DFT results

Within LDA on r2SCAN+rVV10 geometries, a proton bound to N at the 180° domain wall on (11-20) in wurtzite AlN (the armchair inversion boundary, charge +1, one defect per 107 Å² of wall, wall moving held flat) (remark: not checked against measurements) is found to have an intrinsic domain-wall motion barrier (no defect) for the same wall area of 1.946 eV.
CH3Br on Al/Sc-terminated Al3Sc(111) was studied in detailed balance with unit sticking on optB88-vdW//rev-vdW-DF2 (remark: the same calculation in rev-vdW-DF2 missed its lab check on binding energies), where its log₁₀ of the desorption rate coefficient in s⁻¹ at 200 °C equals 8.0, its log₁₀ of the desorption rate coefficient in s⁻¹ at 300 °C equals 9.2 and its log₁₀ of the desorption rate coefficient in s⁻¹ at 400 °C equals 9.9.
Mo (bcc) sigma-5 (210)[001] symmetric tilt boundary containing Ru (solute at the Mo site with the most free volume, 1 atom per 0.89 nm²) was studied in DFT (r2SCAN) (remark: this method missed its lab check), where its segregation energy relative to a substitutional site in bulk Mo (negative = favorable segregation) equals -0.44 eV.
The reaction Si-H + NH3 → Si-NH2 + H2 of one molecule with one Si-H bond in amorphous SiC:H with a hydrogen content of 42 at.% (simulation cell Si40C44H60) (lowest-lying among such bonds considered) was studied in r2SCAN on r2SCAN+rVV10 geometries (remark: the same calculation in r2SCAN+rVV10 missed its lab check on reaction energies; the glass is a bond-switching model), where its ΔE_rxn (vs. free molecule + empty glass, by-product removed to the gas phase, negative = favourable) equals -0.30 eV.
Within r2SCAN+rVV10, tricarbonyl(trimethylenemethane)ruthenium adsorbed on a full inhibitor layer of N,N-dimethylaniline (bound by PhNMe2 → C8H10N* + ½ H2; 2.2 per nm²) on bare TiN(100) (1.78 nm² cell) (remark: not checked against measurements; its electronic state is in doubt) is found to have an adsorption energy for molecular (undissociated) adsorption, negative if favourable of -0.59 eV.
Within G0W0@r2SCAN + r2SCAN relaxation energies, a Mg atom occupying a Nb lattice site (Mg_Nb) in ferroelectric LiNbO3 (remark: the host's gap is unsure; the carriers probably lie mostly on the host's atoms; not converged with the cell's size; not checked against measurements) is found to have a (2+/1+) charge transition level above the VBM of 0.59 eV.
a freestanding (101)-oriented tetragonal ZrO2 (P42/nmc) thin film with a thickness of 6 cation layers (indexing cell: 3.6 × 3.6 × 5.2 Å, surfaces: bare, defects per 45 Å² cell: 2 Al_Zr and 1 V_O, dopant position: second cation layer) was studied in LDA on r2SCAN+rVV10 geometries (remark: the same calculation in r2SCAN+rVV10 missed its lab check; the doped film is only metastable with the dopants in the middle), where its segregation energy E_seg relative to the slab centre (negative = favourable) equals -0.468 eV per Al.
The reaction [CHO2]* + HfCl4 → Cl* + [CHO2]HfCl3* at a full inhibitor layer of HCOOH (bound by HCOOH → CHO2* + ½ H2; 6.7 per nm²) on bare Cu(111) (1.48 nm² cell) was studied in r2SCAN+rVV10, where its atoms-in-molecules (AIM) charge of the reacting Cu atom at the transition state equals 0.16 e, its atoms-in-molecules (AIM) charge of the reacting O atom at the transition state equals -1.21 e, its atoms-in-molecules (AIM) charge of the reacting Hf atom at the transition state equals 2.57 e and its atoms-in-molecules (AIM) charge of the reacting Cl atom at the transition state equals -0.58 e.